| Formula | Case | Method | Result |
|---|---|---|---|
| cubic antiperovskite Ca3GeO | -0.75% uniaxial strain along [001] | r2SCAN | energy relative to the unstrained structure 0.493 meV/atom; σ_uniaxial (tensile > 0) -1.023 GPa |
| zircon (ZrSiO4) | +3% biaxial strain in the (110) plane | r2SCAN | energy relative to the unstrained structure 19.45 meV/atom; ⟨σ∥⟩ (tension positive) 9.296 GPa |